adsorbed Ta(CH₃)₂Cl on Si-terminated TaSi₂(10-12)
functional: rev-vdW-DF2
remark: the surface itself rearranges
nearest surface Si distance from adsorbate Ta: 2.60 Å
shortest Ta(adsorbate)–Ta(surface) bond length: 2.95 Å
nearest surface Ta distance from adsorbate C: 2.58 Å
nearest surface Ta distance from adsorbate H: 2.25 Å
nearest surface Ta distance from adsorbate Cl: 2.59 Å
r_max(Ta–C), adsorbate-internal bonds: 2.24 Å